Bi1 Sb1 Se1 Te2 (space group P2/m) | rVV10 | shear modulus (Hill average) 19.77 GPa | Young's modulus (Hill average) 49.80 GPa | Poisson's ratio (Hill average) 0.260
SrMnIrAs2 (space group F222) | SevenNet-0 (machine-learned potential) | energy of formation -0.61 eV per atom
C1 Si2 Ti6 (space group P4/mmm) | DFT-PBEsol | energy of formation -0.59 eV per atom
Ag1 Cu1 Sc1 Y1 (space group F-43m), with the lattice vectors of YScAuAg | rSCAN | density of states within about 0.2 eV of the Fermi level 0.648 states/eV per atom | mean Fermi velocity 4.881 10⁵ m/s
Nb1 S2 Te2 W1 (space group Cm) | rVV10 | density of states within about 0.4 eV of the Fermi level 0.482 states/eV per atom | highest zone-centre vibration of the computed cell 356.2 cm⁻¹
C4 Ge1 Hf2 Ti1 (space group P3m1) | PET-MAD-S 1.6 (machine-learned potential) | volume 14.3 Å³ per atom
PdIn (space group Pm-3m) | DFT-r2SCAN | Poisson's ratio (Hill average) 0.383 | longitudinal speed of sound in a polycrystal 4.118 km/s | transverse speed of sound in a polycrystal 1.792 km/s | elastic Debye temperature 232.1 K
Cu1 Sn1 Zr2 (space group P4/mmm), with the lattice vectors of Ti₂CuSn | optPBE-vdW | lowest optical phonon at the zone centre (negative if imaginary) 149.9 cm⁻¹
B2 Co1 Mo2 (space group Immm), +1% (001) biaxial strain | PET-OMAD-S (machine-learned potential) | energy relative to the unstrained cell 3.217 meV/atom | mean in-plane stress, positive in tension 5.102 GPa
Ni2 O7 Pb1 Sn2 (space group I4/mmm) | DFT-PBEsol (remark: not the ground state) | energy of formation -1.15 eV per atom
Ir1 O2 (space group P4₂/mnm) | MS-B86bl | density of states within about 0.2 eV of the Fermi level 0.487 states/eV per atom
2H-YCuO2 (space group P63/mmc), +0.8% uniaxial strain along [0001] | r²SCAN+D3(BJ)-ATM | static permittivity 10.2
Br1 Cl3 Ge1 Na2 (space group Amm2) | revTPSS | hole mass (harmonic mean over directions) 1.643 m_e
Pd1 Ru1 (space group P4/nmm) | revTPSS | density of states within about 0.2 eV of the Fermi level 1.026 states/eV per atom | mean Fermi velocity 4.617 10⁵ m/s
Cd1 Pb1 Se1 Te1 (space group P3m1) | PET-OMat-S (machine-learned potential) | energy of formation -0.41 eV per atom
TeO3 (space group R-3c), +1.6% biaxial strain in the (10-10) plane | HSE03 | computed smallest direct gap 2.438 eV
Ag2 Ca1 Se4 Si1 (space group I-42m) | SevenNet-0 (machine-learned potential) | lowest optical phonon at the zone centre (negative if imaginary) -46.82 cm⁻¹
Mg4 N6 Nb1 P1 (space group Cm) | DFT-PBEsol | transverse speed of sound in a polycrystal 4.228 km/s | elastic Debye temperature 613.5 K
AlTe (space group P-3m1) | PET-MAD-S 1.6+D3(BJ) (machine-learned potential) | lowest optical phonon at the zone centre (negative if imaginary) 55.96 cm⁻¹
Hf1 Se2 Sn1 Te2 (space group P-3m1), uniaxially strained by -2.4% along [0001] | HSE12s | computed band gap 0.00 eV
Cu1 Ga1 In1 K1 Te4 (space group I-4) | HISS+SOC (remark: doubtful: it relaxed to a cell whose proportions differ from the given one's by over 8%) | computed smallest direct gap 1.143 eV | hole mass (harmonic mean over directions) 0.335 m_e
Al1 Cl6 Cs2 Li1 (space group Fm-3m), +2.25% (111) biaxial strain | PET-OMAD-S+D3(BJ) (machine-learned potential) | lowest optical phonon at the zone centre (negative if imaginary) 58.03 cm⁻¹
Ni2 W1 (space group Cmcm) | SevenNet-0 (machine-learned potential) (remark: without LO-TO splitting) | top optical phonon 221 cm⁻¹
ZrVSn (space group I4/mmm) | PBEsol+DMFT | largest lasting moment of a d shell in the paramagnet 0.440 μB | largest instantaneous moment of a d shell 1.993 μB | mass enhancement of the quasiparticles 1.346
Ga2 Ni3 Zn1 (space group P-3m1) | DFT-HSE06 | computed band gap 0.00 eV
C1 Mg1 N2 (space group C2/m) | DFT-r2SCAN | shear modulus (Hill average) 30.39 GPa | Young's modulus (Hill average) 83.39 GPa | Poisson's ratio (Hill average) 0.372 | longitudinal speed of sound in a polycrystal 7.764 km/s | transverse speed of sound in a polycrystal 3.506 km/s | elastic Debye temperature 532.5 K
Hg1 Se2 Sn2 Te1 (space group P3m1) | DFT-r2SCAN | density 7.276 g/cm³ | mean distance to the nearest neighbour 2.987 Å | lattice constant a 4.305 Å | lattice constant c 10.29 Å | mean distance from the Hg site to its 6 nearest neighbours 3.016 Å
As1 B2 Sb1 (space group P-4m2), uniaxially strained by -0.75% along [001] | PBEsol on HSE06 bands with spin–orbit coupling (remark: doubtful) | electron mobility at 300 K (mean over directions) 1123 cm²/(V s) | electron mobility at 300 K (along the stress) 215.3 cm²/(V s) | electron mobility at 300 K (across the stress, on average) 1578 cm²/(V s) | hole mobility at 300 K (mean over directions) 2259 cm²/(V s) | hole mobility at 300 K (along the stress) 2322 cm²/(V s) | hole mobility at 300 K (across the stress, on average) 2228 cm²/(V s)
Al1 As5 B1 Ga3 (space group Imm2) | HSE03 | computed smallest direct gap 1.113 eV
zincblende InBi | RPA@r²SCAN | energy relative to the P4/nmm structure -2.89 meV/atom
Au1 Rh2 Zr1 (space group P4/mmm), with the lattice vectors of ZrRh₂Cu | DFT-HSE06 (remark: without LO-TO splitting) | top optical phonon 243 cm⁻¹
Al1 Zn1 Zr2 (space group P4/mmm) | DFT-PBEsol | energy of formation -0.37 eV per atom